Calculated properties

rev-vdW-DF2 gives the band of the O-H stretch of weakly hydrogen-bonded OH bonded to Si (the higher in wavenumber of 2 such; 2 modes per cell) at the reacting site before the step O-SiMe3* + Si2Cl6 → O-Si(SiCl3)Cl2* + SiMe3Cl (earlier: SiMe3(NMe2) binds at O-H and loses NMe2 as HNMe2; SiCl3 = trichlorosilyl) on α-cristobalite SiO₂(101) slab bearing 4.9 single silanols (≡Si-OH) per square nanometer of surface (1.6 nm² cell) (remark: not checked against measurements) an infrared intensity (per cell, field normal to the surface) of 1.0 km/mol.